Simulation summary

Within GGA-PBEsol, the band of the C-H stretch of CH2 bonded to C and N (the 3rd highest in wavenumber of 4 such; one mode per cell) at the reacting site after the step Si-H* + Hf(NEt2)4 → Si-Hf(NEt2)3* + HNEt2 on Si(100)-(2×1), with one H on each dimer atom (1.2 nm² cell) (remark: the product may have lower forms) is found to have a harmonic vibrational wavenumber ν̃ of 2725 cm^-1.
Within rev-vdW-DF2, the band of the bend of CH bonded to two C and Pt (mixed with the C-C stretch of CH bonded to two C and Pt; the 4th highest in wavenumber of 6 such; one mode per cell) at the reacting site after the step Pt(MeCp)Me3 → C9H15Pt* + H* (Pt(MeCp)Me3 dissociates at a C-H bond of the ring's methyl) on Ir(111) + 1/4 ML O (fcc hollows, 2×2) (1.0 nm² surface cell) (remark: such values missed their lab check in r2SCAN+rVV10; the product may have lower forms) is found to have a harmonic vibrational wavenumber ν̃ of 1011 cm^-1.
Within rev-vdW-DF2, the band of the Si-O stretch of OH bonded to Si (mixed with the motion of the slab's own bonds; the lower in wavenumber of 2 such; 4 modes per cell) at the reacting site before the step O-H* + Si(nPr)(OMe)3 → O-Si(OMe)3* + C3H8 on a-SiO2 with 4.1 surface OH sites per nm² (1.5 nm² surface cell) (remark: such values missed their lab check in r2SCAN+rVV10; one small patch, and a learned potential made the glass) is found to have an intensity-weighted mean harmonic frequency of 935 cm^-1.
Within r2SCAN+rVV10, the band of the symmetric Ru-Si stretch of SiH bonded to three Ru (one mode per cell) at the reacting site before the step SiH2* → SiH* + H* (earlier: SiH4 dissociates at its bond to H, then the fragment gives H to the face) on bare (0001)-oriented Ru (1.0 nm² surface cell) (remark: such values missed their lab check in r2SCAN+rVV10; one H had left the Si atom beforehand, which the equation doesn't show) is found to have a harmonic vibrational wavenumber ν̃ of 429 cm^-1 and a harmonic vibrational frequency upon H-to-D isotopic substitution of 422 cm^-1.
Within RPBE, In on Ge's site next to N on Ge's site in diamond-cubic Ge in Fd-3m (at the measured lattice, charge 0, C3v symmetry, local vibrational mode: the highest of 2, 2-fold degenerate) is found to have a harmonic vibrational frequency (64-site supercell, single k-point) of 425 cm^-1.
Within r2SCAN+rVV10, the band of the Al-C stretch of CH3 bonded to Al (mixed with the motion of the slab's own bonds; one mode per cell) at the reacting site after the step AlMe2* → AlMe* + Me* (earlier: AlMe3 monomer dissociates at its bond to Me) on bare amorphous InGaZnO4 (1.2 nm² cell) (remark: such values missed their lab check in r2SCAN+rVV10; one small patch, and a learned potential made the glass; the product may have lower forms) is found to have a harmonic vibrational wavenumber ν̃ of 656 cm^-1.
A gain peak (mostly the O-H stretch of hydrogen-bonded OH bonded to two Al and Ru) in the infrared difference spectrum (after less before, reacting groups only, field normal to the surface, 20 cm-1 line width) of the step Ru(dmbd)(CO)3 → Ru(dmbd)(CO)2* + CO (dmbd = 2,3-dimethylbutadiene) on OH-terminated α-Al2O3(0001) with 15.3 bridging OH nm⁻² (1.4 nm² surface cell) was studied in r2SCAN+rVV10 (remark: such values missed their lab check in r2SCAN+rVV10; the product may have lower forms), where its harmonic vibrational wavenumber ν̃ equals 3452 cm^-1.
Within r2SCAN+rVV10, the band of the antisymmetric Si-Cl stretch of Cl bonded to Hf and Si (one mode per cell) at the reacting site after the step O-H* + Si(nPr)Cl3 → O-Si(nPr)Cl2* + HCl on hydroxylated monoclinic HfO2(-111), with 2.3 terminal OH and 2.3 bridging OH per nm² (1.3 nm² cell) (remark: such values missed their lab check in r2SCAN+rVV10; the product may have lower forms) is found to have a harmonic vibrational wavenumber ν̃ of 305 cm^-1 and a harmonic vibrational frequency upon H-to-D isotopic substitution of 292 cm^-1.
Within r²SCAN, a B–N defect pair (B_Ga–N_i) in hexagonal GaN (charge -1, Cs symmetry, local vibrational mode: the 5th highest of 10) (remark: may lie within the host's longitudinal optical band) is found to have an ω_harm of 760 cm^-1, a harmonic vibrational frequency with the defect's ¹¹B replaced by ¹⁰B of 763 cm^-1 and a harmonic wavenumber after ¹⁴N → ¹⁵N isotopic substitution at the defect N atom of 758 cm^-1.
The band of the rock of NH2 bonded to Hf (one mode per cell) at the reacting site after the step N-HfCl(NH2)2* + NH3 → N-Hf(NH2)3* + HCl (earlier: HfCl4 binds at N-H and loses Cl as HCl, then NH3 replaces the grafted group's Cl with NH2, releasing HCl (twice)) on β-Si3N4(0001) with 6.0 NH2 and 6.0 NH per nm² (1.5 nm² cell) was studied in rev-vdW-DF2 (remark: such values missed their lab check in r2SCAN+rVV10; the product may have lower forms; less sure, as it couples to atoms that were held), where its harmonic vibrational wavenumber ν̃ equals 620 cm^-1.
An O–Ti defect pair (O_S–Ti_Mo) in 2H-MoS2 (2H polytype, at the measured lattice, charge -1, Cs symmetry, local vibrational mode: the 3rd highest of 3, mostly of atoms other than the defect's O, in a phonon gap) was studied in RPBE (remark: its lab check passed, but had no case like this), where its ω_harm equals 258 cm^-1.
Within HSE06 at r2SCAN's lattice, a F–Na defect pair (F_O–Na_Zn) in wurtzite ZnO in P63mc (charge 0, Cs symmetry, local vibrational mode: the highest of 2, shared by the defect's F and Na, in a phonon gap) (remark: its lab check passed, but had no case like this) is found to have an ω_harm of 319 cm^-1.
The band of the rock of CH3 bonded to N (the 2nd highest in wavenumber of 3 such; one mode per cell) at the reacting site after the step SiMe3(NMe2) → SiMe3* + NMe2* on clean MgO(100) slab (1.4 nm² surface cell) was studied in rev-vdW-DF2 (remark: such values missed their lab check in r2SCAN+rVV10; the product may have lower forms), where its harmonic vibrational wavenumber ν̃ equals 1101 cm^-1.
A vacancy of Sn next to interstitial H in α-SnO in P4/nmm (charge -1, C1 but nearly Cs symmetry, local vibrational mode: the highest of 3, mainly a stretch of O-H) was studied in r²SCAN, where its ω_harm equals 3649 cm^-1, its harmonic frequency with the defect's H replaced by D equals 2655 cm^-1 and its harmonic frequency ω with an O atom 0.97 Å away from the defect's H labeled as ¹⁸O instead of ¹⁶O equals 3638 cm^-1.
Si on the La site in A-La2O3 (charge -1, Cs symmetry, local vibrational mode: the 2nd highest of 2) was studied in HSE06 at r2SCAN's lattice (remark: its lab check passed, but had no case like this; the structure may be metastable in r2SCAN), where its ω_harm equals 669 cm^-1.
Within rev-vdW-DF2, the band of the antisymmetric W-F stretch of F bonded to Mo and W (the lower in wavenumber of 2 such; one mode per cell) at the reacting site before the step WF4* → WF3* + F* (earlier: WF6 dissociates at its bond to F, then the fragment gives F to the face) on bare Mo(110) (1.1 nm² cell) (remark: such values missed their lab check in r2SCAN+rVV10) is found to have a harmonic vibrational wavenumber ν̃ of 475 cm^-1.